Relaxed structures from a DFT study of the reaction O-SiHCl2* + H2O → O-SiCl2(OH)* + H2 (co-reactant's ligand exchange; following O-H* + SiHCl3 → O-SiHCl2* + HCl; the grafted Si is bonded to one O of the surface) on α-cristobalite SiO2(101) with 4.9 single silanols per nm²

They can include metastable forms, forms that only their symmetry keeps from distorting, and reference structures, such as a clean host or a free molecule. Many lattices were held, and may come from another functional. Learned potentials proposed many of the starting structures, and made any amorphous part.

A slab (2 Cl, 16 H, 65 O and 33 Si atoms), relaxed in r2SCAN+rVV10 with the first 40 atoms held:
116
Lattice="12.8567 0 0 -2.0524 12.6918 0 0 0 25" pbc="T T F"
H 7.08 2.814 6
H 3.353 5.987 6
H -0.375 9.16 6
H 8.755 12.333 6
H 1.73 0.184 6.474
H 10.859 3.357 6.474
H 7.132 6.53 6.474
H 3.405 9.703 6.474
O 5.86 1.102 7.332
O 2.133 4.275 7.332
O 11.262 7.448 7.332
O 7.535 10.621 7.332
Si 6.589 2.542 7.355
Si 2.862 5.715 7.355
Si -0.866 8.888 7.355
Si 8.264 12.061 7.355
Si 2.254 0.294 7.843
O 9.266 0.518 7.774
Si 11.383 3.467 7.843
O 5.539 3.691 7.774
Si 7.656 6.64 7.843
O 1.812 6.864 7.774
Si 3.929 9.813 7.843
O 10.942 10.037 7.774
O 0 2.816 7.898
O 9.129 5.989 7.898
O 5.402 9.162 7.898
O 1.675 12.335 7.898
Si 5.232 0.017 8.345
O 2.383 1.84 8.29
Si 1.505 3.19 8.345
O 11.512 5.013 8.29
Si 10.634 6.363 8.345
O 7.785 8.186 8.29
Si 6.907 9.536 8.345
O 4.058 11.358 8.29
O 7.806 2.577 8.414
O 4.078 5.75 8.414
O 0.351 8.923 8.414
O 9.48 12.096 8.414
Si 9.11 1.722 8.847
O 10.409 2.679 8.864
Si 5.379 4.892 8.854
O 6.679 5.851 8.865
Si 1.649 8.065 8.851
O 2.955 9.018 8.869
Si 10.776 11.237 8.852
O -0.773 12.188 8.867
O 5.257 0.623 9.843
O 1.543 3.837 9.821
O 10.672 7.021 9.815
O 6.906 10.159 9.836
O 8.945 1.149 10.346
O 1.435 7.483 10.344
O 10.531 10.666 10.342
O 5.197 4.317 10.354
O 0.144 2.123 11.226
O 9.183 5.364 11.194
Si 9.989 6.768 11.248
Si 4.606 0.388 11.301
Si 0.887 3.563 11.265
O 5.463 8.544 11.33
Si 6.273 9.949 11.303
O 1.752 11.674 11.301
O 3.6 1.61 11.626
O -0.162 4.744 11.603
O 8.978 7.975 11.589
O 5.284 11.178 11.65
Si 9.451 1.401 11.864
Si 5.684 4.522 11.887
Si 1.914 7.665 11.878
Si 11.064 10.834 11.862
O -0.326 10.181 11.984
O 10.909 0.766 12.122
O 7.161 3.919 12.127
O 3.39 7.041 12.086
O 9.577 2.971 12.214
Si 8.705 4.323 12.347
O 5.792 6.093 12.265
O 2.046 9.221 12.293
O -1.641 12.392 12.267
O 5.767 0.415 12.432
Si 12.466 1.098 12.372
O 2.049 3.605 12.391
O 11.146 6.751 12.379
Si 4.918 7.442 12.386
O 7.452 9.962 12.406
Si 1.186 10.592 12.374
Si -0.4 5.874 12.741
O 8.378 0.671 12.82
Si 3.367 2.742 12.763
O 4.642 3.736 12.842
O 0.877 6.865 12.83
Si 8.758 9.075 12.761
O 10.04 10.058 12.847
Si 5.092 12.331 12.771
O -0.157 1.793 13.827
O 8.935 5.018 13.804
O 5.012 8.049 13.906
O 1.306 11.239 13.853
H 0.744 1.733 14.179
O 3.006 2.051 14.19
H 9.839 4.965 14.151
O -0.765 5.158 14.158
O 8.408 8.332 14.163
O 5 11.66 14.231
H -0.391 4.284 14.324
H 8.737 7.432 14.285
H 5.9 8.157 14.278
H 3.501 1.27 14.465
H 1.795 10.694 14.495
H 3.726 9.089 14.79
O 3.316 9.848 15.253
Si 4.361 11.05 15.565
Cl 3.293 12.48 16.527
Cl 5.885 10.385 16.72

A slab (2 Cl, 16 H, 65 O and 33 Si atoms), relaxed in r2SCAN+rVV10 with the first 40 atoms held:
116
Lattice="12.8567 0 0 -2.0524 12.6918 0 0 0 25" pbc="T T F"
H 7.08 2.814 6
H 3.353 5.987 6
H -0.375 9.16 6
H 8.755 12.333 6
H 1.73 0.184 6.474
H 10.859 3.357 6.474
H 7.132 6.53 6.474
H 3.405 9.703 6.474
O 5.86 1.102 7.332
O 2.133 4.275 7.332
O 11.262 7.448 7.332
O 7.535 10.621 7.332
Si 6.589 2.542 7.355
Si 2.862 5.715 7.355
Si -0.866 8.888 7.355
Si 8.264 12.061 7.355
Si 2.254 0.294 7.843
O 9.266 0.518 7.774
Si 11.383 3.467 7.843
O 5.539 3.691 7.774
Si 7.656 6.64 7.843
O 1.812 6.864 7.774
Si 3.929 9.813 7.843
O 10.942 10.037 7.774
O 0 2.816 7.898
O 9.129 5.989 7.898
O 5.402 9.162 7.898
O 1.675 12.335 7.898
Si 5.232 0.017 8.345
O 2.383 1.84 8.29
Si 1.505 3.19 8.345
O 11.512 5.013 8.29
Si 10.634 6.363 8.345
O 7.785 8.186 8.29
Si 6.907 9.536 8.345
O 4.058 11.358 8.29
O 7.806 2.577 8.414
O 4.078 5.75 8.414
O 0.351 8.923 8.414
O 9.48 12.096 8.414
Si 9.11 1.721 8.847
Si 1.649 8.065 8.85
Si 10.779 11.239 8.848
O 10.408 2.679 8.863
Si 5.377 4.891 8.853
O 6.679 5.849 8.867
O 2.956 9.017 8.87
O -0.772 12.19 8.866
O 5.273 0.629 9.84
O 1.556 3.849 9.814
O 10.641 7.009 9.827
O 6.911 10.158 9.836
O 8.953 1.121 10.336
O 5.178 4.305 10.345
O 1.429 7.484 10.341
O 10.558 10.669 10.342
O 0.155 2.136 11.202
Si 4.642 0.377 11.302
Si 0.907 3.569 11.258
O 9.213 5.363 11.279
Si 10.015 6.765 11.294
O 5.527 8.508 11.343
Si 6.307 9.928 11.311
O 1.813 11.65 11.298
O 3.616 1.577 11.638
O -0.137 4.746 11.609
O 9.012 7.973 11.675
O 5.292 11.133 11.677
Si 9.482 1.371 11.847
Si -1.734 10.864 11.847
Si 5.703 4.478 11.87
Si 1.948 7.646 11.864
O 7.173 3.845 12.05
O 3.427 7.015 12.016
O -0.277 10.189 11.977
O 10.945 0.735 12.092
O 9.606 2.94 12.184
O -1.57 12.423 12.238
Si 12.493 1.104 12.346
O 5.825 6.044 12.261
O 2.091 9.198 12.295
O 5.811 0.412 12.425
O 2.074 3.593 12.378
Si 8.701 4.268 12.365
O 11.206 6.762 12.386
Si 4.95 7.391 12.364
O 7.498 9.971 12.399
Si 1.241 10.575 12.37
O 8.428 0.627 12.814
Si 3.382 2.722 12.761
O 4.666 3.702 12.841
Si -0.355 5.87 12.757
O 0.933 6.851 12.838
Si 8.824 9.127 12.79
Si 5.123 12.311 12.775
O 10.094 10.126 12.853
O -0.148 1.799 13.805
O 8.796 4.849 13.87
O 5 7.977 13.897
O 1.369 11.218 13.854
H 0.756 1.761 14.154
O 3.003 2.038 14.19
H 9.666 5.081 14.217
O -0.69 5.157 14.178
O 8.584 8.407 14.226
H -0.416 4.239 14.29
H 5.859 7.963 14.341
O 5.018 11.672 14.251
H 3.468 1.233 14.445
H 1.867 10.672 14.487
H 3.765 9.031 14.759
H 8.748 8.919 15.022
O 3.385 9.793 15.246
Si 4.47 10.953 15.566
Cl 6.075 10.158 16.54
Cl 3.53 12.305 16.739

A slab (2 Cl, 16 H, 65 O and 33 Si atoms), relaxed in r2SCAN+rVV10 with the first 40 atoms held:
116
Lattice="12.8567 0 0 -2.0524 12.6918 0 0 0 25" pbc="T T F"
H 7.08 2.814 6
H 3.353 5.987 6
H -0.375 9.16 6
H 8.755 12.333 6
H 1.73 0.184 6.474
H 10.859 3.357 6.474
H 7.132 6.53 6.474
H 3.405 9.703 6.474
O 5.86 1.102 7.332
O 2.133 4.275 7.332
O 11.262 7.448 7.332
O 7.535 10.621 7.332
Si 6.589 2.542 7.355
Si 2.862 5.715 7.355
Si -0.866 8.888 7.355
Si 8.264 12.061 7.355
Si 2.254 0.294 7.843
O 9.266 0.518 7.774
Si 11.383 3.467 7.843
O 5.539 3.691 7.774
Si 7.656 6.64 7.843
O 1.812 6.864 7.774
Si 3.929 9.813 7.843
O 10.942 10.037 7.774
O 0 2.816 7.898
O 9.129 5.989 7.898
O 5.402 9.162 7.898
O 1.675 12.335 7.898
Si 5.232 0.017 8.345
O 2.383 1.84 8.29
Si 1.505 3.19 8.345
O 11.512 5.013 8.29
Si 10.634 6.363 8.345
O 7.785 8.186 8.29
Si 6.907 9.536 8.345
O 4.058 11.358 8.29
O 7.806 2.577 8.414
O 4.078 5.75 8.414
O 0.351 8.923 8.414
O 9.48 12.096 8.414
Si 9.111 1.724 8.846
Si 10.778 11.238 8.848
O 10.41 2.68 8.863
Si 5.377 4.892 8.858
O 6.679 5.849 8.865
Si 1.643 8.063 8.85
O 2.955 9.012 8.871
O -0.771 12.189 8.868
O 1.551 3.837 9.819
O 10.668 7.028 9.814
O 6.91 10.126 9.85
O 5.285 0.612 9.85
O 8.959 1.156 10.348
O 1.36 7.491 10.331
O 10.551 10.667 10.341
O 5.2 4.312 10.356
O 0.167 2.102 11.211
O 9.213 5.35 11.189
Si 4.653 0.351 11.311
Si 0.907 3.542 11.262
Si 10.02 6.75 11.257
Si 6.309 9.92 11.333
O 1.828 11.621 11.292
O 5.516 8.521 11.436
O 3.622 1.55 11.642
O -0.152 4.706 11.617
O 9.003 7.944 11.646
O 5.33 11.16 11.67
Si 1.929 7.609 11.84
Si -1.739 10.839 11.847
Si 9.473 1.406 11.863
Si 5.69 4.511 11.892
O 3.399 6.956 11.865
O -0.278 10.172 11.964
O 10.929 0.758 12.116
O 7.176 3.91 12.105
O 9.601 2.972 12.231
Si 8.714 4.319 12.343
O 5.78 6.067 12.301
O 2.068 9.156 12.303
Si 1.246 10.543 12.349
O -1.602 12.392 12.266
Si 12.487 1.089 12.364
O 2.076 3.569 12.379
O 11.19 6.736 12.372
Si 4.858 7.397 12.414
O 7.522 9.977 12.41
O 5.794 0.363 12.466
Si -0.37 5.844 12.749
O 8.394 0.684 12.814
Si 3.388 2.702 12.758
O 4.669 3.683 12.839
O 0.924 6.811 12.83
Si 8.828 9.094 12.765
O 10.112 10.062 12.848
Si 5.137 12.309 12.792
O -0.14 1.787 13.82
O 8.925 5.036 13.795
O 1.379 11.255 13.81
O 4.665 7.894 13.922
H 0.769 1.753 14.157
O 3.014 2.009 14.186
H 9.823 4.986 14.154
O -0.75 5.141 14.168
O 8.557 8.419 14.233
H -0.402 4.256 14.328
H 8.626 7.456 14.294
O 5.087 11.637 14.268
H 3.46 1.181 14.399
H 5.281 8.465 14.421
H 1.434 10.686 14.582
H 7.197 9.172 15.062
O 6.308 9.51 15.313
Si 6.047 11.103 15.451
Cl 7.836 12.064 15.451
Cl 5.067 11.443 17.188

A slab (2 Cl, 16 H, 65 O and 33 Si atoms), relaxed in r2SCAN+rVV10 with the first 40 atoms held:
116
Lattice="12.8567 0 0 -2.0524 12.6918 0 0 0 25" pbc="T T F"
H 7.08 2.814 6
H 3.353 5.987 6
H -0.375 9.16 6
H 8.755 12.333 6
H 1.73 0.184 6.474
H 10.859 3.357 6.474
H 7.132 6.53 6.474
H 3.405 9.703 6.474
O 5.86 1.102 7.332
O 2.133 4.275 7.332
O 11.262 7.448 7.332
O 7.535 10.621 7.332
Si 6.589 2.542 7.355
Si 2.862 5.715 7.355
Si -0.866 8.888 7.355
Si 8.264 12.061 7.355
Si 2.254 0.294 7.843
O 9.266 0.518 7.774
Si 11.383 3.467 7.843
O 5.539 3.691 7.774
Si 7.656 6.64 7.843
O 1.812 6.864 7.774
Si 3.929 9.813 7.843
O 10.942 10.037 7.774
O 0 2.816 7.898
O 9.129 5.989 7.898
O 5.402 9.162 7.898
O 1.675 12.335 7.898
Si 5.232 0.017 8.345
O 2.383 1.84 8.29
Si 1.505 3.19 8.345
O 11.512 5.013 8.29
Si 10.634 6.363 8.345
O 7.785 8.186 8.29
Si 6.907 9.536 8.345
O 4.058 11.358 8.29
O 7.806 2.577 8.414
O 4.078 5.75 8.414
O 0.351 8.923 8.414
O 9.48 12.096 8.414
Si 9.11 1.722 8.846
O 10.409 2.68 8.864
Si 5.379 4.893 8.854
O 6.679 5.851 8.866
Si 1.649 8.065 8.852
O 2.955 9.018 8.869
Si 10.776 11.237 8.852
O -0.773 12.188 8.868
O 5.258 0.623 9.844
O 1.541 3.835 9.823
O 10.669 7.021 9.815
O 6.904 10.163 9.834
O 8.947 1.142 10.342
O 1.441 7.482 10.344
O 10.531 10.665 10.341
O 5.199 4.317 10.354
O 0.138 2.129 11.232
O 9.177 5.372 11.198
Si 9.986 6.773 11.25
Si 4.604 0.391 11.301
Si 0.885 3.566 11.268
O 5.461 8.549 11.329
Si 6.271 9.955 11.3
O 1.747 11.679 11.301
O 3.603 1.617 11.625
O -0.159 4.752 11.605
O 8.979 7.984 11.591
O 5.281 11.184 11.647
Si 9.453 1.401 11.859
Si 5.686 4.526 11.887
Si 1.917 7.668 11.879
Si 11.064 10.837 11.861
O -0.326 10.181 11.985
O 10.907 0.763 12.126
O 7.16 3.919 12.131
O 3.392 7.046 12.096
O 9.58 2.973 12.197
Si 8.706 4.322 12.346
O 5.794 6.097 12.259
O 2.049 9.226 12.288
O -1.639 12.395 12.262
O 5.764 0.416 12.435
Si 12.464 1.098 12.375
O 2.047 3.605 12.394
O 11.144 6.756 12.38
Si 4.922 7.446 12.387
O 7.451 9.973 12.402
Si 1.186 10.595 12.372
Si -0.4 5.883 12.742
O 8.376 0.679 12.816
Si 3.368 2.747 12.764
O 4.64 3.744 12.843
O 0.877 6.874 12.831
Si 8.754 9.087 12.759
O 10.04 10.064 12.849
Si 5.093 12.336 12.769
O -0.16 1.784 13.834
O 8.942 5.001 13.809
O 5.028 8.054 13.907
O 1.305 11.238 13.853
H 9.849 4.952 14.148
H 0.741 1.724 14.186
O 3.012 2.055 14.193
O -0.768 5.172 14.16
O 8.389 8.351 14.163
O 5.011 11.665 14.23
H 8.756 7.473 14.32
H 5.922 8.16 14.267
H -0.366 4.317 14.352
H 3.515 1.28 14.471
H 1.802 10.698 14.492
H 3.752 9.105 14.8
O 3.332 9.86 15.262
Si 4.356 11.081 15.568
Cl 3.257 12.523 16.478
Cl 5.865 10.465 16.769

A slab (2 Cl, 16 H, 65 O and 33 Si atoms), relaxed in r2SCAN+rVV10 with the first 40 atoms held:
116
Lattice="12.8567 0 0 -2.0524 12.6918 0 0 0 25" pbc="T T F"
H 7.08 2.814 6
H 3.353 5.987 6
H -0.375 9.16 6
H 8.755 12.333 6
H 1.73 0.184 6.474
H 10.859 3.357 6.474
H 7.132 6.53 6.474
H 3.405 9.703 6.474
O 5.86 1.102 7.332
O 2.133 4.275 7.332
O 11.262 7.448 7.332
O 7.535 10.621 7.332
Si 6.589 2.542 7.355
Si 2.862 5.715 7.355
Si -0.866 8.888 7.355
Si 8.264 12.061 7.355
Si 2.254 0.294 7.843
O 9.266 0.518 7.774
Si 11.383 3.467 7.843
O 5.539 3.691 7.774
Si 7.656 6.64 7.843
O 1.812 6.864 7.774
Si 3.929 9.813 7.843
O 10.942 10.037 7.774
O 0 2.816 7.898
O 9.129 5.989 7.898
O 5.402 9.162 7.898
O 1.675 12.335 7.898
Si 5.232 0.017 8.345
O 2.383 1.84 8.29
Si 1.505 3.19 8.345
O 11.512 5.013 8.29
Si 10.634 6.363 8.345
O 7.785 8.186 8.29
Si 6.907 9.536 8.345
O 4.058 11.358 8.29
O 7.806 2.577 8.414
O 4.078 5.75 8.414
O 0.351 8.923 8.414
O 9.48 12.096 8.414
Si 9.109 1.721 8.845
Si 1.648 8.064 8.85
Si 10.777 11.24 8.846
O 10.41 2.676 8.864
Si 5.378 4.893 8.852
O 6.68 5.849 8.866
O 2.952 9.02 8.87
O -0.769 12.187 8.868
O 5.278 0.62 9.844
O 1.565 3.826 9.827
O 10.657 7.016 9.821
O 6.907 10.151 9.84
O 8.937 1.128 10.334
O 5.187 4.306 10.345
O 1.425 7.48 10.339
O 10.536 10.684 10.341
O 0.177 2.09 11.205
Si 4.662 0.375 11.309
Si 0.921 3.527 11.271
O 9.241 5.349 11.251
Si 10.028 6.762 11.285
O 5.496 8.514 11.343
Si 6.311 9.911 11.322
O 1.829 11.646 11.325
O 3.629 1.57 11.645
O -0.123 4.7 11.632
O 9.024 7.962 11.667
O 5.314 11.134 11.695
Si 9.484 1.368 11.838
Si 11.103 10.835 11.845
Si 5.73 4.504 11.861
Si 1.959 7.612 11.86
O -0.285 10.166 11.918
O 10.943 0.706 12.046
O 7.195 3.856 12.039
O 3.435 6.987 11.997
O 9.625 2.933 12.187
Si 12.482 1.069 12.341
Si 8.726 4.27 12.35
O 5.845 6.064 12.253
O 2.084 9.171 12.3
Si 1.224 10.533 12.328
O -1.571 12.387 12.283
O 5.822 0.405 12.438
O 2.075 3.523 12.409
O 11.225 6.743 12.37
Si 4.95 7.402 12.397
O 7.503 9.936 12.407
O 8.437 0.638 12.821
Si 3.43 2.722 12.769
O 4.698 3.716 12.836
Si -0.35 5.844 12.76
O 0.946 6.815 12.835
Si 8.824 9.093 12.819
Si 5.144 12.31 12.789
O 10.107 10.078 12.854
O -0.215 1.781 13.801
O 8.826 4.872 13.847
O 5.114 7.92 13.917
O 1.355 11.039 13.881
H 1.069 11.924 14.131
H 0.646 1.7 14.23
O 3.159 2.013 14.217
O -0.697 5.145 14.184
H 9.7 5.085 14.199
H -0.448 4.219 14.29
H 4.447 8.493 14.334
O 8.683 8.47 14.299
O 5.036 11.692 14.274
H 7.86 8.023 14.522
H 3.905 1.91 14.815
H 2.565 10.031 14.821
O 3.418 9.798 15.24
Si 4.319 11.105 15.576
Cl 3.133 12.577 16.37
Cl 5.719 10.553 16.91
